First-principles data

orthorhombic Ba2CeS4 (space group #55)
functional: HSE06
calculated band gap: 2.33 eV

tetragonal CaCu4P2 (space group #136)
functional: r2SCAN, from the Fermi surface
mean plasma frequency: 3.03 eV

NiAs-type magnesium selenide (space group #194), temperature: 300
functional: Boltzmann equation in r2SCAN
mean lattice thermal conductivity in r2SCAN at 300 K: 4.9 W/(m K)
lattice thermal conductivity in its worst direction at 300 K by the Boltzmann equation in r2SCAN: 4.29 W/(m K)
ratio of the best direction's lattice thermal conductivity to the worst's at 300 K by the Boltzmann equation in r2SCAN: 1.43
mean width of the phonons, as a share of their frequency, at 300 K by the Boltzmann equation in r2SCAN: 2.84 %
share of the lattice thermal conductivity that is tunnelling between modes at 300 K by the Boltzmann equation in r2SCAN: 3.42 %

rhombohedral LuCdF5 (space group #148)
functional: PBE0
magnetic moment: 0.00 μB per atom

rhombohedral BiGaO3 (space group #161)
functional: r2SCAN, for one domain at 0 K
size of the longitudinal piezoelectric coefficient d along c: 16.6 pC/N

Be2B2PN5 (space group C2)
functional: HSE06
magnetic moment: 0.00 μB per atom

rhombohedral Ca2YCu2Si2Se (space group #166)
functional: r2SCAN
density: 4.27 g/cm³
energy above competing phases: 10 meV/atom
cohesive energy: 4.52 eV/atom
states at Fermi level: 0.18 per eV per atom

hexagonal Fe3GaTe2 (FGaT) (space group #194), double counting: fixed, bands: r2scan, kelvin: 600, wavelength: 5000
functional: r2SCAN+DMFT at 600 K with no U on the anions and a fixed double counting
paramagnet's gap in DMFT's optics: 0.0 eV
reflectance at 5000 nm by DMFT: 74 %
absorption coefficient at 5000 nm by DMFT: 18.4 per μm
weight of the conductivity under 0.5 eV by DMFT, as a share of the bands': 70 %
solar absorptance of a flat surface by DMFT: 53 %
daylight transmittance of a metal's 10 nm film by DMFT: 38 %